{"compound": "CuAl2-type Ta2Ni", "system": "+3% biaxial strain in the (001) plane", "lab value": "unstrained Ta2Ni (C16, I4/mcm): band gap = 0 eV (a metal, no gap)", "method": "HSE06", "theoretical band-gap energy [eV]": 0.00}
{"compound": "rhombohedral Sb2Se2Te", "space_group": "R-3m", "system": "at 1.5 GPa", "method": "TASK", "theoretical band-gap energy [eV]": 0.58}
{"compound": "rhombohedral WS2", "system": "-1.2% biaxial strain in the (0001) plane", "lab value": "unstrained WS2 (3R, R3m): optical gap = 2.07 eV", "method": "r2SCANh", "theoretical band-gap energy [eV]": 1.65}
{"compound": "rhombohedral Eu3Sn2Se2Te3", "space_group": "R3m", "method": "HISS", "theoretical band-gap energy [eV]": 0.85}